Simulation summary

Within r2SCAN on HSE06 geometries, a Mg–vacancy defect pair (Mg_B–V_N) in c-BN (charge -1, spin 1/2, about Cs symmetry, nucleus: B with 4 N at 1.54 to 1.57 Å, 2.45 Å from the atom with the most spin, mean of 2 alike) (remark: in a test radical the isotropic part was over 25% off the all-electron value) is found to have an isotropic component of the boron-11 hyperfine interaction of 21.8 MHz and an axial part b of the boron-11 hyperfine tensor (where A∥ = a + 2b) of 2.14 MHz.